r2SCAN+rVV10 predicts that CsK<sub>2</sub>Cu<sub>3</sub>P<sub>2</sub> (cesium potassium copper phosphide) (R-3m, No. 166) has an electron effective mass in the ab plane of 0.37 m0 and an electron m* (∥ c) of 0.45 m0.
r²SCAN predicts that Na<sub>6</sub>GaP<sub>3</sub> (sodium gallium phosphide) (P-1, No. 2) has an effective mass of electrons at an angle of 5° to the crystallographic a axis of 0.19 m0, an electron effective mass m* along a direction tilted 8° from the reciprocal axis b* of 0.20 m0 and a m<sub>e</sub>* (4° from c*) of 0.63 m0.
r2SCAN+U+rVV10 predicts that CrCl3·6H2O (C2/c) has an electron m* (∥ c) of 4.8 m0 and an electron effective mass along the b axis of 15 m0.
r²SCAN gives ordered Sr<sub>0.5</sub>Ca<sub>0.5</sub>TiO<sub>3</sub> (Pmc2<sub>1</sub>, No. 26) a m<sub>e</sub>* along a of 0.72 m0, an electron m* (∥ c) of 1.2 m0 and an electron effective mass along the b axis of 1.4 m0.